First-principles data

Q: What does r2SCAN give for a neutral Ga-on-In antisite (site 4 of 4) in In4Ga2P3As3 in Cm (36-atom cell)?
A: The average outward breathing displacement of the defect's nearest neighbours is -0.142 angstrom and the maximum host-atom displacement Δr_max is 0.150 angstrom.

Q: What does r2SCAN give for the (1 1 0) surface plane of tetragonal Ru2CoPtAl4 in P4/mmm, tetragonal (10.5 Å film) (remark: doubtful: it includes the strain energy of another functional's geometry)?
A: The E_surf is 2.12 J/m^2.

Task: estimate the PW91 result for the (0 0 1) surface plane of C49 HfSi2 (9.1 Å film).
Answer: density of states within about 0.2 eV of the Fermi energy 0.354 states/eV per atom

Task: estimate the r2SCAN result for a neutral Ga vacancy in CuGaAl in F-43m (24-atom cell, from the pure elements).
Answer: defect formation energy 1.89 eV

Q: What does vdW-DF2 give for Al substituting for Si in GeSi2O6 in C2 (1 in 8) (remark: doubtful: it includes the strain energy of another functional's geometry)?
A: The ΔE_sub is 1.17 eV.

Q: What does PBE0@PBE give for a thin film exposing the (11-20) face of Hg2Zn3S5 (about 8 Å thick (on the ordered crystal's own axes))?
A: The computed E_gap is 3.15 eV.

Task: estimate the AM05 result for the (1 1 0) surface plane of orthorhombic SrAg2 in Imma, orthorhombic (10.3 Å film).
Answer: density of states within about 0.2 eV of the Fermi energy 0.450 states/eV per atom

Q: What does PET-OMAD-S (machine-learned potential) give for the (11-20) surface plane of trigonal In2GaAs2Sb in P3m1, trigonal (6.5 Å film)?
A: The E_surf is 0.45 J/m^2.